DFT results

r2SCAN + T-matrix and Boltzmann transport run on 2H-AlN, point defect Mn_Al, q = +2, S = 2/2, without phonon–carrier scattering, n_def = 1×10²⁰ cm⁻³ (remark: this method missed its lab check on dopants that give free carriers; leaves out scattering by the defect's spin or reorientation) finished: mean rate of pure mass-difference scattering of phonons by defects at 2 THz = 0.13 ns⁻¹, mean rate of pure mass-difference scattering of phonons by defects at 3 THz = 0.81 ns⁻¹, mean rate of pure mass-difference scattering of phonons by defects at 4 THz = 3.4 ns⁻¹, mean rate of pure mass-difference scattering of phonons by defects at 6 THz = 49 ns⁻¹, mean rate of pure mass-difference scattering of phonons by defects at 8 THz = 52 ns⁻¹, mean rate of pure mass-difference scattering of phonons by defects at 12 THz = 40 ns⁻¹
r2SCAN run on diamond cubic Si in Fd-3m, Sn on Si's site next to interstitial Si, net spin 1 μB at charge +1 and 0 μB at charge 0, in a metastable form at charge +1 (remark: one charge is never the lowest (negative U); it has rearranged away from the named sites; the pair isn't bound at some charges; such values missed their lab check) finished: relaxation energy in charge state +1, from the equilibrium geometry of charge state 0 = 0.61 eV, relaxation energy in charge state 0, from the equilibrium geometry of charge state +1 = 0.05 eV
PBE0-D3(BJ) on r2SCAN+rVV10 geometries run on borophosphosilicate glass with three B and two P to 14 Si (modelled as Si28B6P4O75), reaction P-O + H2O → P-OH + H-O of one molecule with one P-O bond, at one 1.57 Å bond picked for a low transition state, with the attacked P bonded to 4 O, and the leaving O to 1 P and 1 Si at an angle of 128° to the bond (remark: barely checked against measurements; the glass is a bond-switching model; probably about 0.2 eV too low, to judge by coupled cluster on molecules; the highest of 2 saddles; the H passes by way of another atom; a higher saddle may lie on the way) finished: transition-state energy relative to the gas-phase molecule and pristine glass = 0.88 eV, ΔE‡ relative to the molecule's lowest minimum beside the bond = 1.34 eV
HSE06 + Boltzmann transport with a constant relaxation time run on monoclinic CoSb2, after r2SCAN structural relaxation, unit cell with b < a < c (remark: the same calculation in r2SCAN missed its lab check on Hall coefficients for a constant mean free path; a component's sign depends on the scattering that is assumed) finished: low-field ordinary Hall constant at 295 K, averaged over field directions (positive if hole-like) = 71.5 ×10⁻¹⁰ m³/C
ωB97M-V//ωB97X-D3(BJ) run on gaseous WH2Cl3, name: trichlorodihydridotungsten (remark: a structure keeps a stray imaginary mode) finished: ΔE for cation relaxation from the neutral equilibrium structure = -0.25 eV, anion energy change on optimisation from the neutral molecule's geometry = -0.74 eV
B2GP-PLYP-D3(BJ)//ωB97X-D3(BJ) run on gas-phase dissociative electron attachment e⁻ + MoO2Cl(NMe2) → MoOCl(NMe2) + O⁻ (remark: not checked against measurements; a ground state's spin is unsure) finished: thermochemical reaction threshold ΔE(0 K) = 5.52 eV
r2SCAN run on F-doped amorphous In-Zn-O (one F_O, In:Zn = 1:3), O site, first shell in the undefected cell: 2 Zn at 1.99, 2.02 Å + 2 In at 2.13, 2.30 Å (remark: a learned potential made the glass; not checked against measurements; one site in one model; in a larger cell the conduction band may take its electrons) finished: transition level ε(+/-) measured down from the CBM = -0.98 eV
CCSD(T)//PBE0-D3(BJ) run on gas-phase reaction Ir(Me-amd)(CO)2 + NH3 → Ir(NH2)(CO)2 + HMe-amd, Me-amd: N,N'-dimethylacetamidinato (remark: not checked against measurements) finished: molar enthalpy of reaction, Δ_rH_m, at 298 K = 126.0 kJ mol⁻¹
HSE06 on r2SCAN geometries run on Ga-Zn-O in the amorphous phase (Ga:Zn at. ratio 5:1), O atom (bonded to 3 Ga; 3.15 Å from the defect) at an O vacancy (charge +2; the missing O was bonded to 4 Ga; nearest metals Ga at 1.9 Å, Ga at 2.1 Å, Ga at 2.2 Å, Ga at 2.4 Å and Ga at 3.6 Å) (remark: such values missed their lab check; a learned potential made the glass) finished: NQCC C_Q for ¹⁷O = 5.40 MHz
scalar-relativistic CCSD(T) run on isolated neutral Cr–Sn atom pair, lowest-energy electronic solution found, vs. two non-interacting atoms (remark: not checked against measurements; less sure, as one determinant describes the pair poorly) finished: pair potential V(r) at r = 1.3 Å = 46.92 eV
PBEsol ΔSCF on r2SCAN+rVV10 geometries run on bare Al(111), F atom (bonded to 2 Al of the surface) of the adsorbed product of the step MoF6 → MoF5* + F*, coverage 0.91 per nm² (remark: not checked against measurements; the product may have lower forms) finished: F 1s binding energy plus the adsorbate-free surface's work function minus the 1s binding energy of F bonded to Mo in gaseous MoF6 = -2.96 eV
scalar-relativistic CCSD(T) run on isolated neutral Sn–La atom pair, lowest electronic state obtained, classical binary collision, repulsive part of the potential only, energy in the centre-of-mass frame (remark: not checked against measurements; less sure, as one determinant describes the pair poorly) finished: cross section for momentum transfer at an energy of 100 eV = 6.13 Å², cross section for momentum transfer at an energy of 300 eV = 3.80 Å², cross section for momentum transfer at an energy of 1000 eV = 2.12 Å², cross section for momentum transfer at an energy of 3000 eV = 1.13 Å²
r2SCAN run on polar orthorhombic (Pca21) ZrO2 with Sc on 18.8% of the cation sites and compensating vacancies on 4.69% of the O sites, stress-free, one quasi-random Zr26Sc6O61 cell (remark: not checked against measurements; a more distorted form of the stress-free polar phase is lower) finished: calculated electronic band gap (counting any defect levels) = 3.87 eV
r2SCAN run on HfO2 in Pca21, vacancy of Hf next to interstitial H, charge -3, C1 symmetry, local vibrational mode: the 2nd highest of 2, a bend or wag of H across its bond to O finished: proportion of the vibrational mode's kinetic energy localised on the hydrogen of the defect = 0.82, normalized kinetic energy distribution (KED) weight in the mode for a neighboring O atom 0.97 Å away from the defect's H = 0.13
HSE06 run on triclinic HfZrO4 in P-1, point defect As_i, atomically ordered alloy (remark: a lower state may be missing; this method missed its lab check) finished: most positive stable charge state = 5 e, lowest thermodynamically stable charge state = -3 e
ωB97M-V without VV10//ωB97X-D3(BJ) run on gaseous VCl3I, name: trichloroiodovanadium (remark: not checked against measurements) finished: rotationally averaged electronic polarisability in the static limit = 17.7 Å^3
harmonic transition-state theory on r2SCAN+rVV10//rev-vdW-DF2 run on the reaction CH3CHCH3* → CH3CHCH2* + H* on Al-terminated γ-TiAl(110) (remark: the same calculation in rev-vdW-DF2 missed its lab check on barriers; the slab's lower magnetic state isn't used) finished: 200 °C forward rate constant, log10(k/s⁻¹) = 3.8, 300 °C forward rate constant, log10(k/s⁻¹) = 5.3, 400 °C forward rate constant, log10(k/s⁻¹) = 6.5, log10(k_rev/s⁻¹) at 300 °C, per site at unit coverages = 3.4
r2SCAN+rVV10 run on bare TiN(100) surface, reaction Ta(NMe2)5 → C10H29N5Ta* + H* (by C-H scission, with the H going to the surface's N; Ta(NMe2)5 = pentakis(dimethylamido)tantalum), 1.16 nm² of surface per supercell (remark: not checked against measurements) finished: reaction energy from the separated reactants to the adsorbed products = -1.29 eV
transition-state theory on rev-vdW-DF2//r2SCAN+rVV10 run on β-Si3N4(0001) with 6.0 OH/nm² and 6.0 NH/nm², reaction O-H* + Hf(MeCp)2Me2 → O-Hf(MeCp)Me2* + MeCpH (Hf(MeCp)2Me2 = dimethylbis(methylcyclopentadienyl)hafnium), surface cell area 1.50 nm², p = 10 Pa (remark: this method missed its lab check on sticking probabilities; a lower path may exist; the slab has a lower form; with estimated vibrations) finished: log10(net TOF / s⁻¹) at 150 °C, without competing reactions = -13.8, log10(net TOF / s⁻¹) at 250 °C, without competing reactions = -11.5, log10(net TOF / s⁻¹) at 350 °C, without competing reactions = -9.9, log10(net TOF / s⁻¹) at 450 °C, without competing reactions = -8.8
HSE06 on r2SCAN geometries run on Ga-Zn-O in the amorphous phase (Ga:Zn at. ratio 1:5), Zn atom (neighbours O at 1.94, 1.95, 1.98 and 2.02 Å; nearest metal Zn at 2.90 Å; 4.73 Å from the defect) at an O vacancy holding one H (charge 0; as H on metal; the missing O was bonded to 1 Ga and 3 Zn; nearest metals Ga at 1.6 Å, Zn at 2.0 Å, Zn at 2.1 Å, Zn at 2.8 Å and Ga at 3.2 Å) (remark: a learned potential made the glass; this form is never the stable one in HSE06) finished: s-like net spin within the atom's PAW radius = 0.002 electrons, p-projected spin density integrated over the atomic PAW sphere = 0.001 electrons, d-projected spin population within the atomic PAW sphere = 0.001 electrons
r2SCAN ΔSCF on r2SCAN+rVV10 geometries run on adsorbate-free Mo (110) facet, surface Mo atom (bonded to 10 Mo, and to N of the adsorbate; 0.1 Å above the adsorbate-free surface's top heavy atom; one of 3 alike) beside adsorbed atomic N, surface coverage 0.89 nm⁻² finished: Mo 3d5/2 XPS peak position on a Fermi-referenced binding-energy scale calibrated with one measured line = 227.96 eV, Mo 3d5/2 relative binding energy (substrate line set to zero) = 0.06 eV, initial-state term of ΔEB(Mo 3d5/2) relative to the substrate line = 0.13 eV, final-state contribution to the Mo 3d5/2 core-level shift relative to the substrate peak = -0.07 eV
r2SCAN run on amorphous In-Ga-Zn oxide (In:Ga:Zn = 2:3:1), 14 non-hydroxyl O atoms (those within 4 Å of the defect) at interstitial H (charge +1; as a hydroxyl; nearest metals Ga at 2.4 Å, Ga at 2.5 Å, Ga at 2.8 Å, Ga at 2.8 Å and In at 3.2 Å) (remark: not checked against measurements; a learned potential made the glass; without the cell's charged background, about 0.2 eV higher per unit of positive charge) finished: mean initial-state O 1s core-level shift (CLS) in binding energy vs. the same atoms without the defect = 0.14 eV
HSE06 run on an O vacancy near the interface of amorphous Al2O3 on amorphous InGa3Zn2O8, 4.0 Å into the amorphous InGa3Zn2O8 from interface 1, at a site bonded to 2 Ga + 1 In, Fermi level at the VBM of amorphous InGa3Zn2O8, against O2 molecules (remark: one site in one model; not checked against measurements) finished: formation energy, charge state +1 = 1.69 eV, formation energy, charge state 0 = 3.83 eV
ωB97M-V//r2SCAN+rVV10 run on α-cristobalite SiO2(101) with single silanols (one OH per surface Si) at 4.9 per nm², reaction O-AlMe(OiPr)* + H2O → O-Al(OH)(OiPr)* + CH4 (co-reactant's ligand exchange; following O-H* + AlMe2(OiPr) → O-AlMe(OiPr)* + CH4; the grafted Al is bonded to one O and one OH of the surface), slab model with a 1.63 nm² lateral cell (remark: not checked against measurements) finished: E_ads of the unreacted molecule (negative = bound) = -0.80 eV, E_rxn (separated products vs. separated reactants) = -1.43 eV, energy of the adsorbed products relative to the separated reactants, before desorption = -1.59 eV, desorption energy of the gas-phase product = 0.17 eV